gas-phase dissociative attachment (e + CoBr(CO)2 → CO + CoBr(CO)⁻) was studied in r2SCAN-D4//ωB97X-D3(BJ) (remark: not checked against measurements), where its reaction threshold energy from thermochemistry at 0 K equals -0.74 eV.